DFT results

According to r2SCAN meta-GGA, Ga4B2N3As3 (#8) (at the lattice parameters of Ga4B2N3Sb3) has a mean NN distance of 1.940 angstrom and a d_avg (As site to first-shell neighbours) of 2.839 angstrom.
According to DFT (PBE), HfSiO4 (#115) (remark: doubtful) has a mean NN distance of 1.893 angstrom, a c-axis lattice parameter of 5.590 angstrom and an average distance from the Si site to its 4 nearest neighbors of 1.829 angstrom.
At the DFT (PBEsol) level, Mn3Fe3Cd2 (#187) shows a mean NN distance of 2.421 angstrom, a unit-cell parameter a of 5.345 angstrom, a c-axis lattice parameter of 4.186 angstrom and an average distance from the Cd site to its 12 nearest neighbors of 2.701 angstrom.
At the DFT (PBE) level, Nb4ZrN5 (#71) (remark: doubtful) shows a mean NN distance of 2.196 angstrom and a c-axis lattice parameter of 15.93 angstrom.
According to DFT (PBEsol), Ag2SnCl6 (#225) (at the lattice parameters of K2SnCl6) has a mean NN distance of 2.677 angstrom and an average distance from the Ag site to its 12 nearest neighbors of 3.507 angstrom.
At the r2SCAN meta-GGA level, Fe3Co2Ni (#123) ([100], [001] shear strain component = +3.6%) shows a mean NN distance of 2.422 angstrom, a shortest center-to-vertex distance in the Co coordination polyhedron of 2.417 angstrom and a longest Co–neighbour distance in the first coordination sphere of 2.859 angstrom.
At the DFT (PBEsol) level, FePt2Ni (#10) (at the lattice parameters of FeCo2Ni) shows a mean NN distance of 2.460 angstrom and an average distance from the Pt site to its 12 nearest neighbors of 2.464 angstrom.
At the r²SCAN+D3(BJ) level, P4S5 (P21/m) (+1.8% shear strain between [100] and [010]) shows a mean NN distance of 2.107 angstrom, a shortest center-to-vertex distance in the S coordination polyhedron of 2.100 angstrom and a longest S–neighbour distance in the first coordination sphere of 2.129 angstrom.
At the DFT (PBEsol) level, a 2D sheet of NiClI (biaxially strained in plane by +0.5%) shows a mean NN distance of 2.507 angstrom, a thickness between the outermost atoms of 2.755 angstrom, a shortest center-to-vertex distance in the Cl coordination polyhedron of 2.439 angstrom and a longest Cl–neighbour distance in the first coordination sphere of 2.439 angstrom.
According to DFT (PBEsol), δ3-MoN (+2% biaxial strain in (0001), no Poisson relaxation) has a mean NN distance of 2.146 angstrom, a shortest center-to-vertex distance in the Mo coordination polyhedron of 2.133 angstrom and a longest Mo–neighbour distance in the first coordination sphere of 2.231 angstrom.
According to r2SCAN meta-GGA, Pb6SeTe5 (#164) (uniaxial strain ∥ [11-20]: +2%, transverse dimensions constant) has a mean NN distance of 3.225 angstrom, a shortest center-to-vertex distance in the Se coordination polyhedron of 3.120 angstrom and a longest Se–neighbour distance in the first coordination sphere of 3.169 angstrom.
According to DFT (PBEsol), a 2D sheet of MoTe2 (biaxially strained in plane by +1%) has a mean NN distance of 2.707 angstrom, a thickness between the outermost atoms of 3.579 angstrom, a shortest center-to-vertex distance in the Te coordination polyhedron of 2.707 angstrom and a longest Te–neighbour distance in the first coordination sphere of 2.707 angstrom.
According to r2SCAN meta-GGA, CdZn9 (Amm2) (+1.5% biaxial strain in the (001) plane, other dimensions held) has a mean NN distance of 2.723 angstrom, a shortest center-to-vertex distance in the Zn coordination polyhedron of 2.703 angstrom and a longest Zn–neighbour distance in the first coordination sphere of 3.141 angstrom.
According to DFT (PBEsol), InAlP2 (P3m1) (on the lattice of GaAlP2) has a mean NN distance of 2.322 angstrom and an average distance from the In site to its 4 nearest neighbors of 2.422 angstrom.
According to DFT (PBEsol), a 2D sheet of TiSnSe4 (biaxially strained in plane by -1.5%) has a mean NN distance of 2.571 angstrom, a thickness between the outermost atoms of 3.194 angstrom, a shortest center-to-vertex distance in the Se coordination polyhedron of 2.548 angstrom and a longest Se–neighbour distance in the first coordination sphere of 2.717 angstrom.
At the DFT (PBE) level, Ru11Mo (Pmm2) (+3% uniaxial strain along [100], other dimensions held) shows a mean NN distance of 2.670 angstrom, a shortest center-to-vertex distance in the Ru coordination polyhedron of 2.657 angstrom and a longest Ru–neighbour distance in the first coordination sphere of 2.812 angstrom.